{"compound": "monoclinic Ti-Pd-Pt compound Ti10PdPt", "space_group": "C2/m", "method": "WC", "remark": "doubtful: it includes the strain energy of another functional's geometry", "alloy formation enthalpy from the Cmmm parent compounds Ti5Pd and Ti5Pt [meV/atom]": -2.090}